Y3Cu4Ge4 (Immm) | HSE06 | formation energy: -0.73 eV per atom
Ge5Si4C (Imm2, orthorhombic), at p = 10 GPa | r2SCAN | computed energy gap: 0.00 eV